Relaxed structures from a DFT study of these cases:
- an O vacancy with added NH near the interface of amorphous SiO2 on amorphous InGaZnO4
- an O vacancy near the interface of amorphous SiO2 on amorphous InGaZnO4

They can include metastable forms and reference structures, such as a clean host or a free molecule. Learned potentials proposed many of the starting structures, and made any amorphous part.

A periodic cell (Ga20HIn20NO149Si35Zn20, charge +6), relaxed in r2SCAN:
246
Lattice="11 0 0 0 11 0 0 0 26.3236" pbc="T T T"
Si 9.412 10.073 0.112
O 7.744 9.94 0.285
O 4.671 10.151 0.285
O 6.795 1.794 0.36
Zn 0.636 5.6 0.377
Zn 8.817 2.11 0.524
O 9.947 0.527 0.62
O 2.008 2.335 0.633
O 4.668 3.575 0.577
O 1.698 7.323 0.552
Ga 6.293 0.084 0.681
O 1.944 10.227 0.709
In 5.427 5.61 0.828
O 9.721 5.803 0.854
O 10.184 9.001 1.071
O 6.79 7.235 1.27
In 0.892 0.791 1.575
In 8.963 7.432 1.694
Ga 0.998 8.62 1.825
Zn 2.908 3.574 1.905
O 9.079 3.196 2.094
O 1.135 4.674 2.14
Zn 4.431 9.591 2.413
O 6.077 10.839 2.461
O 4.29 5.48 2.576
Ga 10.719 3.611 2.754
O 2.629 8.579 2.817
O 10.907 7.434 3.011
O 6.005 2.849 3.099
O 0.522 2.017 3.223
O 0.635 10.25 3.162
O 3.494 0.146 3.256
Zn 7.833 2.41 3.283
Zn 6.548 7.3 3.315
O 8.179 8.44 3.391
Zn 3.599 7.054 3.516
Zn 7.45 10.193 3.646
O 3.451 3.025 3.725
Ga 5.154 4.344 3.771
Zn 0.815 5.891 3.789
O 5.069 8.333 3.931
O 8.613 0.75 3.98
In 5.096 1.2 3.95
O 6.724 5.539 4.145
Ga 2.277 10.075 4.056
O 10.39 4.474 4.414
In 10.682 0.625 4.603
In 9.798 8.158 4.699
O 2.432 6.247 4.884
Ga 2.665 2.298 5.211
In 8.409 4.705 5.204
O 6.243 10.837 5.206
O 7.309 2.871 5.43
O 1.766 0.681 5.457
O 4.749 4.668 5.576
O 2.805 9.194 5.619
O 10.02 9.935 5.705
O 8.539 6.756 5.805
Zn 5.068 9.286 5.756
O 0.128 7.072 5.93
In 7.968 0.933 6.04
O 4.352 1.933 6.095
Zn 10.881 3.613 6.225
Zn 6.504 6.417 6.151
Ga 1.862 7.67 6.178
O 10.057 1.812 6.279
Ga 3.106 5.105 6.297
O 1.871 3.613 6.354
Ga 5.757 3.308 6.535
O 6.146 8.124 6.898
O 9.44 4.63 7.156
O 6.749 4.748 7.247
Ga 9.836 6.543 7.263
In 2.124 10.603 7.291
O 2.871 6.621 7.401
Zn 10.248 9.621 7.601
O 6.255 1.756 7.734
O 1.254 8.741 7.767
O 8.058 10.652 7.758
Ga 4.564 1.034 7.935
O 4.23 10.193 7.899
O 3.845 4.209 8
Ga 7.424 8.836 7.98
O 9.121 8.097 8.152
Zn 10.46 1.693 8.259
O 2.737 1.428 8.362
O 0.341 0.005 8.508
Ga 2.331 3.225 8.494
Ga 7.949 4.087 8.486
O 0.163 6.024 8.535
O 8.703 2.364 8.743
O 0.546 3.246 8.93
O 5.157 6.039 8.949
Ga 7.486 0.978 8.953
In 1.727 7.173 9.05
N 4.157 5.586 9.121
Ga 10.646 4.69 9.668
O 6.747 9.123 9.708
O 8.849 5.13 9.805
O 6.637 3.675 9.859
O 4.826 0.977 9.953
Zn 0.738 9.835 10.078
In 4.827 9.826 10.055
Zn 4.985 3.09 10.434
O 3.068 3.28 10.383
O 7.562 0.594 10.731
O 1.12 8.045 10.747
In 2.836 1.175 10.784
O 2.762 10.09 10.813
O 10.173 10.425 11.006
In 8.261 9.571 11.146
Ga 7.976 5.976 11.236
O 6.31 6.603 11.168
In 7.749 2.671 11.276
O 0.386 5.08 11.34
O 9.747 2.614 11.462
Zn 1.8 3.846 11.728
O 8.988 7.498 11.75
Ga 10.442 1.006 11.911
O 1.168 1.724 11.931
O 4.802 8.781 12.193
O 5.861 2.57 12.29
In 0.166 7.091 12.325
O 8.064 4.551 12.486
Ga 5.341 6.914 12.619
Zn 10.127 4.082 12.723
O 3.58 1.122 12.884
In 2.768 9.39 12.887
O 4.665 5.279 13.097
O 2.148 7.399 13.199
O 7.551 9.639 13.221
Si 4.989 1.713 13.39
O 2.466 3.798 13.504
O 9.826 0.274 13.553
O 10.328 5.771 13.738
Zn 8.644 8.069 13.678
O 10.516 8.645 13.704
Ga 5.722 9.538 13.744
O 5.884 0.473 13.921
O 1.316 10.593 13.857
In 6.809 3.932 14.049
In 1.71 1.812 14.088
H 2.207 7.142 14.132
Zn 7.88 0.381 14.227
O 10.782 2.84 14.17
Si 3.8 4.412 14.176
O 6.227 7.582 14.204
Si 10.797 10.132 14.248
O 8.124 2.313 14.365
O 4.777 3.018 14.444
O 4.048 9.42 14.635
Si 9.514 2.743 15.171
O 8.5 6.835 15.247
Si 9.775 5.725 15.253
O 6.378 5.227 15.482
O 3.496 5.311 15.472
Si 6.834 6.734 15.522
O 9.105 4.279 15.575
O 10.4 10.201 15.812
O 2.307 2.044 15.975
O 10.958 6.021 16.255
Si 4.011 9.732 16.268
O 9.796 1.722 16.371
O 5.45 10.459 16.436
O 7.94 10.923 16.452
O 2.713 10.569 16.654
Si 9.547 0.166 16.796
O 6.48 7.482 16.874
Si 3.571 5.018 17.094
O 4.054 8.397 17.139
Si 2.471 1.08 17.25
O 4.387 3.649 17.172
Si 6.557 0.175 17.365
O 6.266 1.76 17.427
O 2.035 4.979 17.598
Si 0.561 5.643 17.717
Si 5.178 7.493 17.882
O 4.462 6.059 17.955
Si 4.963 2.487 18.107
O 1.169 1.124 18.181
O 3.773 1.392 18.182
O 9.898 10.864 18.315
O 0.655 7.089 18.402
O 10.54 4.643 18.474
O 6.631 10.525 18.83
Si 10.918 0.844 19.153
O 5.783 8.068 19.264
O 10.02 2.169 19.366
O 5.433 3.103 19.515
O 2.715 8.1 19.727
Si 10.326 3.694 19.777
Si 1.232 7.461 19.849
Si 5.961 9.549 19.952
O 3.179 4.156 20.365
O 4.449 9.964 20.356
O 0.42 0.176 20.515
O 0.262 8.541 20.546
O 0.693 3.603 20.619
Si 4.733 3.914 20.718
O 9.11 4.259 20.712
O 1.341 6.115 20.726
O 5.363 5.395 20.952
Si 3.435 8.862 20.969
Si 1.82 4.627 21.091
O 6.776 9.584 21.337
Si 0.732 9.852 21.38
O 2.295 9.671 21.782
O 4.168 7.708 21.871
O 4.881 3.028 22.062
Si 5.096 6.417 22.177
Si 8.811 3.965 22.268
O 7.478 3.102 22.512
O 6.549 6.958 22.619
O 6.096 0.799 22.681
O 2.006 4.6 22.692
O 10.91 9.929 22.746
Si 6.795 10.345 22.792
Si 6.079 2.383 22.926
O 10.141 3.297 22.902
O 9.005 8.056 22.916
O 8.374 10.633 23.06
O 8.626 5.379 23.154
Si 7.977 6.892 23.314
O 4.437 5.522 23.399
Si 9.508 9.544 23.38
Si 3.002 4.919 23.895
O 6.161 9.506 24.024
Si 10.631 3.238 24.441
O 5.742 2.68 24.493
O 0.792 2.125 24.65
O 3.032 3.536 24.772
O 2.43 6.144 24.821
O 7.757 6.934 24.949
O 9.774 9.582 24.973
O 3.044 0.761 25.143
O 0.004 4.7 25.068
O 2.924 8.927 25.06
O 9.205 2.964 25.227
Si 2.27 2.212 25.329
In 8.786 5.074 25.511
Si 2.865 7.426 25.706
In 6.296 8.325 25.661
Si 3.129 10.317 25.893
Si 5.954 3.073 26.026
O 6.897 4.419 26.182
O 4.451 7.188 26.161

A periodic cell (Ga20HIn20NO149Si35Zn20, charge +4, net moment 2 μB), relaxed in r2SCAN:
246
Lattice="11 0 0 0 11 0 0 0 26.3236" pbc="T T T"
Si 9.361 10.078 0.107
O 7.694 9.988 0.242
O 4.631 10.178 0.26
O 6.729 1.808 0.369
Zn 0.553 5.631 0.399
Zn 8.751 2.108 0.538
O 1.619 7.342 0.535
O 9.903 0.534 0.6
O 1.963 2.352 0.637
O 4.617 3.632 0.577
Ga 6.234 0.098 0.72
O 1.891 10.259 0.701
In 5.429 5.668 0.911
O 9.647 5.864 0.86
O 10.094 8.992 1.077
O 6.718 7.349 1.268
In 0.833 0.816 1.587
In 8.855 7.45 1.763
Ga 0.919 8.631 1.837
Zn 2.858 3.645 1.883
O 9.028 3.194 2.09
O 1.046 4.684 2.121
Zn 4.398 9.556 2.488
O 6.032 10.765 2.482
O 4.207 5.505 2.579
Ga 10.649 3.615 2.784
O 2.595 8.57 2.779
O 5.932 2.782 3.04
O 10.829 7.455 3.054
O 0.539 10.262 3.1
O 0.469 2.031 3.248
O 3.447 0.102 3.306
Zn 7.772 2.484 3.334
Zn 6.489 7.286 3.519
O 8.102 8.46 3.468
Zn 3.511 7.048 3.597
O 3.38 3.067 3.66
Ga 5.165 4.334 3.699
O 6.832 5.416 3.694
Zn 7.463 10.264 3.705
Zn 0.746 5.885 3.773
O 8.569 0.835 4.042
In 5.043 1.189 3.981
Ga 2.153 10.056 4.025
O 4.992 8.321 4.074
O 10.31 4.504 4.426
In 10.599 0.641 4.654
In 9.724 8.151 4.775
O 2.319 6.193 4.881
Ga 2.561 2.307 5.099
In 8.295 4.812 5.147
O 6.281 10.91 5.213
O 1.669 0.708 5.4
O 7.204 3.029 5.425
O 4.783 4.791 5.472
O 2.289 9.118 5.57
O 9.994 9.926 5.75
Zn 5.139 9.361 5.802
O 4.27 1.944 5.938
O 8.383 6.779 5.877
O 10.99 7.042 6.034
In 7.864 1.112 6.156
O 9.953 1.862 6.308
O 1.822 3.588 6.312
Zn 10.813 3.644 6.269
Ga 3.121 5.061 6.282
Ga 1.736 7.54 6.266
Ga 5.561 3.424 6.597
Zn 6.529 6.527 6.73
O 6.196 8.289 7.05
O 9.34 4.652 7.178
In 2.07 10.566 7.196
O 4.155 10.196 7.298
O 6.615 4.808 7.413
O 2.774 6.499 7.39
Ga 9.794 6.514 7.388
O 6.194 1.861 7.609
Zn 10.347 9.57 7.627
Ga 4.6 0.92 7.669
O 3.95 4.019 7.823
O 7.915 10.777 7.862
O 1.315 8.706 8.052
Ga 7.519 8.97 8.078
O 9.163 8.128 8.184
Zn 10.312 1.659 8.294
O 0.354 0.054 8.393
O 2.874 1.328 8.405
Ga 2.375 3.123 8.376
Ga 7.905 4.054 8.514
O 0.135 6.052 8.67
O 8.538 2.304 8.802
O 0.554 3.211 8.803
Ga 7.124 0.962 9.126
In 1.853 7.016 9.205
O 4.488 7.385 9.434
O 5.207 0.511 9.608
Zn 4.815 4.369 9.648
Ga 10.695 4.595 9.694
O 6.539 3.662 9.841
O 8.883 5.037 9.84
O 6.955 9.029 9.848
Zn 0.97 9.783 9.945
N 3.974 6.393 9.993
O 3.168 3.336 10.232
In 4.96 9.474 10.168
In 3.278 1.236 10.658
O 2.962 10.148 10.765
O 7.717 0.619 10.879
O 1.377 8.074 10.923
O 10.386 10.402 10.87
In 7.808 2.744 11.201
O 6.411 6.479 11.2
In 8.476 9.614 11.155
O 0.5 5.034 11.331
Ga 8.111 5.971 11.269
O 9.865 2.639 11.353
Zn 1.929 3.764 11.638
Ga 10.624 1.024 11.714
O 1.372 1.694 11.793
O 9.129 7.471 11.755
O 4.862 8.663 12.238
In 0.287 7.036 12.342
O 6.163 2.55 12.5
O 8.219 4.538 12.504
Ga 5.414 6.824 12.626
Zn 10.253 4.025 12.713
O 3.772 1.166 12.761
In 2.768 9.259 12.763
O 4.785 5.199 13.154
O 7.618 9.58 13.199
O 9.932 0.257 13.35
O 2.236 7.301 13.319
Si 5.139 1.699 13.419
O 2.533 3.774 13.461
O 10.438 5.726 13.744
Zn 8.736 8.043 13.67
O 10.601 8.632 13.671
Ga 5.779 9.483 13.766
O 1.407 10.561 13.784
Zn 7.964 0.435 13.866
O 5.953 0.397 13.961
In 1.835 1.759 13.96
In 6.907 3.898 14.027
Si 10.864 10.146 14.141
O 10.883 2.772 14.156
Si 3.861 4.339 14.184
O 6.285 7.534 14.229
H 2.29 7.104 14.265
O 8.232 2.265 14.388
O 4.798 2.952 14.496
O 4.071 9.415 14.599
Si 9.618 2.696 15.164
Si 9.854 5.683 15.236
O 8.578 6.794 15.234
O 6.485 5.167 15.498
O 3.528 5.254 15.476
Si 6.913 6.682 15.525
O 9.213 4.233 15.573
O 10.405 10.244 15.689
O 2.361 1.94 15.892
Si 4.038 9.687 16.229
O 0.014 5.998 16.262
O 9.864 1.707 16.4
O 5.466 10.421 16.463
O 7.977 10.878 16.529
O 2.729 10.485 16.675
Si 9.576 0.142 16.754
O 6.557 7.417 16.891
Si 3.601 4.993 17.095
O 4.102 8.323 17.065
Si 2.511 1.026 17.198
O 4.393 3.616 17.2
Si 6.587 0.152 17.365
O 6.296 1.742 17.427
O 2.071 4.981 17.626
Si 0.582 5.609 17.726
Si 5.224 7.459 17.852
O 4.508 6.025 17.957
O 3.809 1.333 18.143
Si 4.982 2.441 18.102
O 1.233 1.15 18.162
O 10.014 10.796 18.25
O 0.616 7.056 18.421
O 10.57 4.591 18.477
O 6.608 10.54 18.857
Si 10.978 0.806 19.103
O 5.776 8.07 19.245
O 10.049 2.109 19.353
O 5.417 3.042 19.534
O 2.676 8.091 19.715
Si 10.327 3.637 19.773
Si 1.204 7.433 19.858
Si 5.934 9.548 19.947
O 3.155 4.107 20.368
O 4.415 9.94 20.358
O 0.471 0.132 20.471
O 0.231 8.498 20.573
O 0.673 3.569 20.65
Si 4.709 3.867 20.72
O 9.094 4.197 20.69
O 1.338 6.084 20.723
O 5.334 5.351 20.946
Si 3.407 8.832 20.963
Si 1.806 4.595 21.101
O 6.74 9.593 21.339
Si 0.713 9.824 21.377
O 4.136 7.666 21.846
O 2.269 9.62 21.801
O 4.847 3.001 22.077
Si 5.074 6.386 22.164
Si 8.78 3.956 22.257
O 7.445 3.093 22.502
O 6.53 6.946 22.56
O 6.062 0.794 22.736
O 1.995 4.595 22.698
O 10.86 9.947 22.721
Si 6.754 10.333 22.805
O 10.102 3.297 22.913
O 8.975 8.054 22.917
Si 6.051 2.384 22.955
O 8.594 5.381 23.114
O 8.332 10.625 23.076
Si 7.938 6.887 23.299
O 4.421 5.511 23.399
Si 9.475 9.542 23.384
Si 2.979 4.929 23.909
O 6.117 9.451 23.996
O 5.724 2.731 24.508
Si 10.576 3.259 24.46
O 0.744 2.153 24.66
O 2.993 3.545 24.781
O 2.398 6.167 24.802
O 7.689 6.923 24.923
O 9.759 9.583 24.971
O 2.992 0.777 25.133
O 10.94 4.728 25.074
O 2.877 8.94 25.069
O 9.15 2.982 25.241
Si 2.223 2.225 25.341
In 8.73 5.096 25.537
Si 2.816 7.438 25.719
In 6.241 8.346 25.686
Si 3.084 10.335 25.901
Si 5.905 3.11 26.056
O 6.859 4.446 26.227
O 4.394 7.191 26.175

A periodic cell (Ga20HIn20NO149Si35Zn20, charge +5, net moment 1 μB), relaxed in r2SCAN:
246
Lattice="11 0 0 0 11 0 0 0 26.3236" pbc="T T T"
Si 9.367 10.127 0.112
O 7.698 10.007 0.285
O 4.626 10.226 0.297
O 6.736 1.852 0.376
Zn 0.598 5.676 0.38
O 9.896 0.584 0.62
Zn 8.75 2.163 0.572
O 1.974 2.387 0.645
O 4.612 3.667 0.567
O 1.671 7.388 0.56
Ga 6.244 0.143 0.72
O 1.89 10.306 0.715
In 5.414 5.69 0.863
O 9.692 5.912 0.868
O 10.145 9.048 1.058
O 6.773 7.329 1.294
In 0.829 0.876 1.599
In 8.94 7.507 1.789
Ga 0.956 8.714 1.832
Zn 2.896 3.643 1.883
O 9.054 3.28 2.097
O 1.104 4.745 2.122
Zn 4.369 9.701 2.484
O 6.026 10.902 2.494
O 4.307 5.622 2.612
Ga 10.675 3.71 2.782
O 2.579 8.678 2.828
O 5.98 2.981 3.042
O 10.858 7.538 3.074
O 0.543 10.35 3.14
O 3.434 0.233 3.332
O 0.5 2.124 3.26
Zn 7.81 2.621 3.382
Zn 6.489 7.463 3.356
O 8.146 8.565 3.452
Zn 3.544 7.156 3.57
O 3.449 3.124 3.668
Zn 0.804 5.965 3.737
Zn 7.448 10.351 3.709
Ga 5.2 4.475 3.787
In 5.054 1.352 3.947
O 8.551 0.924 4.033
O 4.992 8.457 4.018
O 6.748 5.701 4.147
Ga 2.161 10.169 4.075
O 10.328 4.638 4.403
In 10.583 0.74 4.637
In 9.753 8.239 4.798
O 2.346 6.324 4.88
Ga 2.541 2.369 5.074
O 6.228 0.013 5.21
In 8.393 4.875 5.318
O 1.658 0.765 5.432
O 7.249 3.121 5.399
O 4.747 4.896 5.556
O 2.458 9.255 5.649
O 9.92 10.055 5.732
Zn 5.112 9.458 5.782
O 4.234 2.016 5.976
O 8.502 6.894 5.959
In 7.851 1.203 6.132
O 1.77 3.704 6.126
Zn 10.85 3.743 6.225
Zn 6.358 6.466 6.158
O 0.062 7.292 6.155
Ga 1.831 7.653 6.232
O 9.96 1.972 6.287
Ga 3.038 5.092 6.3
Ga 5.53 3.557 6.721
O 6.099 8.191 6.886
O 9.479 4.756 7.271
In 2.019 10.679 7.262
O 6.709 4.892 7.37
O 2.755 6.57 7.406
Ga 9.813 6.694 7.437
O 4.235 10.239 7.527
O 6.214 1.934 7.56
Ga 4.574 1.069 7.671
Zn 9.922 9.978 7.656
O 3.874 4.123 7.821
O 7.842 10.736 7.807
Ga 7.381 8.865 7.963
Zn 10.4 1.854 8.269
O 9.105 8.283 8.277
O 1.604 8.877 8.276
O 0.261 0.144 8.39
O 2.848 1.405 8.467
Ga 7.878 4.078 8.546
O 8.566 2.322 8.725
Ga 2.528 3.234 8.656
O 0.074 6.286 8.819
O 0.681 3.352 8.874
Ga 7.124 1.032 9.066
O 4.976 6.724 9.068
In 1.897 7.078 9.229
O 5.211 0.714 9.61
N 4.226 6.014 9.558
In 4.786 9.655 9.634
Ga 10.697 4.717 9.659
O 6.706 8.912 9.719
O 6.586 3.503 9.889
O 8.87 4.995 9.886
Zn 0.887 9.723 9.906
O 3.306 3.331 10.47
In 3.275 1.19 10.723
O 3.001 10.106 10.688
O 7.728 0.506 10.77
Zn 5.144 4.194 10.939
O 10.326 10.229 10.878
O 1.467 8.008 11.04
In 8.343 9.475 11.02
In 7.861 2.586 11.239
Ga 8.047 5.832 11.325
O 6.242 6.027 11.307
O 9.885 2.484 11.378
O 0.479 4.981 11.351
Ga 10.605 0.851 11.719
Zn 1.822 3.637 11.703
O 8.969 7.389 11.732
O 1.351 1.562 11.788
O 4.817 8.502 12.187
O 6.052 2.574 12.415
In 0.305 6.938 12.4
O 8.213 4.392 12.543
Zn 10.246 3.914 12.699
Ga 5.312 6.752 12.693
In 2.769 9.107 12.67
O 3.736 1.092 12.806
O 4.528 5.099 12.981
O 7.563 9.493 13.123
O 9.93 0.13 13.376
Si 5.114 1.652 13.398
O 2.218 7.198 13.41
O 2.451 3.617 13.523
Zn 8.666 7.963 13.637
Ga 5.724 9.438 13.637
O 10.391 5.621 13.727
O 10.541 8.498 13.685
O 1.398 10.403 13.744
O 5.976 0.368 13.875
Zn 7.982 0.249 13.967
In 1.804 1.595 13.99
O 10.877 2.674 14.146
In 6.97 3.743 14.124
Si 10.862 10.007 14.149
Si 3.782 4.241 14.177
O 6.259 7.443 14.2
O 8.239 2.114 14.381
H 2.27 7.038 14.362
O 4.805 2.907 14.48
O 4.074 9.388 14.542
Si 9.625 2.586 15.155
Si 9.81 5.585 15.221
O 8.534 6.685 15.203
O 6.382 5.103 15.428
O 3.529 5.202 15.446
O 9.151 4.124 15.528
Si 6.877 6.6 15.501
O 10.424 10.136 15.705
O 2.348 1.867 15.902
O 10.966 5.894 16.246
Si 4.057 9.642 16.177
O 9.891 1.618 16.394
O 5.473 10.398 16.408
O 7.985 10.83 16.474
O 2.745 10.42 16.651
Si 9.591 0.054 16.755
O 6.561 7.325 16.876
O 4.133 8.27 16.997
Si 3.59 4.943 17.076
Si 2.514 0.947 17.207
O 4.377 3.562 17.178
Si 6.589 0.113 17.328
O 6.296 1.705 17.401
O 2.057 4.936 17.589
Si 0.566 5.56 17.715
Si 5.222 7.407 17.83
O 4.491 5.98 17.935
O 3.815 1.275 18.137
Si 4.977 2.396 18.091
O 1.233 1.045 18.168
O 9.989 10.74 18.265
O 0.607 7.026 18.37
O 10.569 4.55 18.488
O 6.622 10.49 18.811
Si 10.965 0.753 19.111
O 5.776 8.032 19.214
O 10.058 2.075 19.34
O 5.407 3.014 19.516
O 2.669 8.055 19.668
Si 10.333 3.596 19.787
Si 1.192 7.406 19.812
Si 5.93 9.516 19.912
O 4.406 9.911 20.29
O 3.155 4.096 20.368
O 0.437 0.102 20.493
O 0.228 8.471 20.54
O 0.679 3.53 20.666
Si 4.711 3.848 20.709
O 9.098 4.161 20.697
O 1.315 6.05 20.667
O 5.351 5.328 20.933
Si 3.406 8.802 20.91
Si 1.801 4.581 21.093
O 6.715 9.582 21.315
Si 0.715 9.781 21.369
O 4.146 7.647 21.796
O 2.278 9.586 21.761
O 4.85 2.988 22.068
Si 5.084 6.375 22.139
Si 8.783 3.952 22.268
O 7.447 3.093 22.521
O 6.532 6.942 22.552
O 6.071 0.792 22.733
O 1.986 4.639 22.692
O 10.898 9.882 22.738
Si 6.773 10.335 22.772
O 10.106 3.303 22.932
O 8.974 8.052 22.929
Si 6.051 2.38 22.954
O 8.361 10.629 22.985
O 8.598 5.382 23.116
Si 7.937 6.884 23.295
O 4.423 5.52 23.386
Si 9.479 9.545 23.368
Si 2.977 4.96 23.901
O 6.175 9.467 23.996
O 5.71 2.731 24.508
Si 10.581 3.283 24.476
O 0.742 2.171 24.683
O 2.985 3.579 24.777
O 2.423 6.202 24.817
O 7.69 6.925 24.924
O 9.713 9.644 24.963
O 3.002 0.814 25.143
O 10.958 4.755 25.081
O 2.89 8.987 25.078
Si 2.226 2.259 25.344
O 9.158 3.022 25.268
In 8.75 5.13 25.558
Si 2.844 7.482 25.718
In 6.295 8.372 25.688
Si 3.087 10.378 25.913
Si 5.906 3.136 26.044
O 6.859 4.474 26.213
O 4.432 7.246 26.163

A periodic cell (Ga20HIn20NO149Si35Zn20, charge +3, net moment 1 μB), relaxed in r2SCAN:
246
Lattice="11 0 0 0 11 0 0 0 26.3236" pbc="T T T"
Si 9.36 10.077 0.108
O 7.692 9.997 0.229
O 4.639 10.185 0.246
O 6.727 1.81 0.36
Zn 0.546 5.636 0.425
O 1.611 7.348 0.542
O 9.905 0.535 0.595
Zn 8.748 2.108 0.558
O 1.965 2.359 0.649
O 4.613 3.639 0.573
Ga 6.234 0.103 0.726
O 1.896 10.272 0.706
In 5.436 5.676 0.929
O 9.643 5.883 0.869
O 10.086 8.991 1.08
O 6.723 7.358 1.258
In 0.833 0.821 1.601
In 8.846 7.455 1.796
Zn 2.854 3.656 1.907
Ga 0.912 8.632 1.865
O 9.027 3.203 2.094
O 1.041 4.689 2.136
Zn 4.409 9.545 2.513
O 6.037 10.759 2.482
O 4.212 5.495 2.589
Ga 10.64 3.625 2.807
O 2.594 8.569 2.788
O 5.947 2.789 3.014
O 10.814 7.462 3.071
O 0.544 10.263 3.103
O 3.461 0.087 3.313
O 0.459 2.036 3.253
Zn 7.789 2.513 3.374
O 8.096 8.466 3.494
Zn 3.505 7.041 3.608
Zn 6.502 7.279 3.609
O 3.395 3.027 3.654
Ga 5.2 4.335 3.702
O 6.862 5.419 3.697
Zn 7.471 10.279 3.715
Zn 0.729 5.893 3.807
O 8.584 0.838 4.046
In 5.043 1.21 3.973
Ga 2.155 10.063 4.044
O 4.989 8.317 4.086
O 10.294 4.52 4.439
In 10.606 0.651 4.677
In 9.716 8.148 4.814
O 2.313 6.193 4.873
Ga 2.573 2.308 5.116
In 8.28 4.832 5.23
O 6.284 10.929 5.207
O 1.68 0.704 5.397
O 7.217 3.027 5.397
O 4.789 4.777 5.459
O 2.28 9.123 5.588
Zn 5.14 9.383 5.795
O 10.006 9.932 5.763
O 4.282 1.932 5.936
O 8.394 6.799 5.924
O 0.01 7.058 6.06
In 7.868 1.131 6.166
O 9.957 1.89 6.312
O 1.831 3.598 6.291
Zn 10.839 3.664 6.278
Ga 3.133 5.067 6.281
Ga 1.755 7.545 6.311
Ga 5.538 3.432 6.628
Zn 6.516 6.565 6.861
O 6.255 8.345 7.009
O 9.4 4.678 7.223
In 2.089 10.569 7.215
O 6.693 4.804 7.341
O 4.175 10.192 7.305
O 2.809 6.505 7.369
Ga 9.85 6.54 7.444
O 6.217 1.869 7.602
Zn 10.364 9.602 7.649
Ga 4.625 0.921 7.675
O 3.984 4.02 7.801
O 7.955 10.804 7.865
O 1.381 8.712 8.128
Ga 7.557 9 8.079
O 9.197 8.157 8.209
Zn 10.331 1.696 8.301
O 0.369 0.087 8.37
O 2.898 1.337 8.389
Ga 2.433 3.144 8.413
Ga 7.92 4.065 8.532
O 0.195 6.138 8.738
O 8.544 2.313 8.817
O 0.593 3.249 8.797
Ga 7.13 0.945 9.15
In 1.994 7.008 9.305
O 4.706 7.349 9.362
O 5.233 0.475 9.581
Zn 4.842 4.585 9.735
Ga 10.739 4.642 9.689
O 6.527 3.699 9.819
O 8.914 5.048 9.847
O 6.965 9.07 9.824
N 3.965 6.374 9.906
Zn 0.988 9.776 9.939
In 4.891 9.373 9.999
O 3.202 3.325 10.236
In 3.319 1.23 10.642
O 2.955 10.17 10.706
O 10.371 10.406 10.807
O 7.732 0.637 10.915
O 1.386 8.142 11.04
In 8.48 9.595 11.127
In 7.808 2.775 11.174
O 6.451 6.46 11.226
Ga 8.144 5.968 11.287
O 9.864 2.631 11.351
O 0.509 5.023 11.356
Zn 1.946 3.749 11.619
Ga 10.623 1.011 11.674
O 1.367 1.681 11.776
O 9.154 7.468 11.76
O 4.822 8.641 12.191
In 0.293 7.018 12.379
O 6.159 2.557 12.482
O 8.236 4.523 12.509
Ga 5.376 6.825 12.581
O 3.762 1.186 12.748
Zn 10.273 3.996 12.712
In 2.716 9.192 12.671
O 4.762 5.198 13.135
O 7.589 9.566 13.146
O 9.922 0.231 13.303
Si 5.133 1.705 13.4
O 2.234 7.256 13.373
O 2.514 3.761 13.459
Zn 7.941 0.461 13.68
Zn 8.709 8.05 13.656
O 10.576 8.612 13.71
Ga 5.741 9.481 13.695
O 10.429 5.698 13.753
O 1.397 10.534 13.752
O 5.944 0.395 13.924
In 1.829 1.73 13.929
In 6.901 3.899 14.012
Si 10.853 10.139 14.124
O 10.868 2.742 14.172
Si 3.846 4.335 14.165
O 6.258 7.535 14.206
H 2.3 7.08 14.321
O 8.211 2.243 14.367
O 4.794 2.954 14.484
O 4.052 9.427 14.563
Si 9.587 2.675 15.157
Si 9.818 5.665 15.23
O 8.55 6.782 15.216
O 3.513 5.245 15.465
O 6.457 5.165 15.481
Si 6.881 6.683 15.495
O 9.173 4.215 15.562
O 10.402 10.281 15.674
O 2.359 1.926 15.866
Si 4.023 9.685 16.187
O 10.965 5.978 16.274
O 9.808 1.716 16.422
O 5.439 10.427 16.457
O 7.962 10.843 16.565
Si 9.553 0.14 16.749
O 2.714 10.473 16.663
O 6.537 7.408 16.875
O 4.083 8.316 17.025
Si 3.585 4.99 17.08
Si 2.504 1.016 17.174
O 4.379 3.616 17.2
Si 6.565 0.146 17.358
O 6.285 1.741 17.416
O 2.053 4.973 17.614
Si 0.56 5.59 17.722
Si 5.2 7.461 17.824
O 4.481 6.029 17.947
O 1.227 1.156 18.144
O 3.796 1.326 18.127
Si 4.969 2.433 18.089
O 10.021 10.782 18.239
O 0.594 7.037 18.422
O 10.566 4.567 18.49
O 6.564 10.556 18.863
Si 10.983 0.789 19.087
O 5.743 8.077 19.222
O 10.051 2.085 19.369
O 5.402 3.026 19.528
O 2.655 8.077 19.713
Si 10.326 3.613 19.784
Si 1.184 7.415 19.855
Si 5.902 9.548 19.939
O 0.492 0.108 20.448
O 3.146 4.1 20.375
O 4.385 9.93 20.369
O 0.21 8.478 20.574
O 0.669 3.551 20.667
Si 4.702 3.852 20.717
O 9.091 4.175 20.698
O 1.321 6.069 20.724
O 5.333 5.334 20.944
Si 3.388 8.81 20.965
Si 1.798 4.585 21.109
O 6.715 9.589 21.33
Si 0.7 9.806 21.37
O 4.127 7.644 21.836
O 2.248 9.583 21.814
O 4.845 2.986 22.073
Si 5.072 6.371 22.16
Si 8.777 3.944 22.267
O 7.443 3.076 22.507
O 6.529 6.935 22.546
O 1.99 4.599 22.704
O 10.837 9.952 22.704
O 6.048 0.783 22.751
Si 6.735 10.318 22.801
O 10.099 3.293 22.929
O 8.97 8.045 22.917
Si 6.045 2.375 22.961
O 8.587 5.373 23.11
O 8.313 10.611 23.072
Si 7.931 6.877 23.297
O 4.421 5.502 23.398
Si 9.462 9.536 23.384
Si 2.975 4.935 23.917
O 6.105 9.423 23.984
O 5.717 2.739 24.509
Si 10.572 3.265 24.478
O 0.741 2.16 24.674
O 2.986 3.552 24.787
O 2.398 6.181 24.8
O 7.678 6.915 24.917
O 9.758 9.584 24.968
O 2.991 0.785 25.136
O 10.937 4.736 25.086
O 2.873 8.946 25.077
O 9.147 2.988 25.258
Si 2.221 2.232 25.355
In 8.727 5.103 25.557
Si 2.812 7.445 25.73
In 6.238 8.35 25.697
Si 3.086 10.343 25.908
Si 5.902 3.115 26.06
O 6.856 4.45 26.23
O 4.387 7.192 26.186
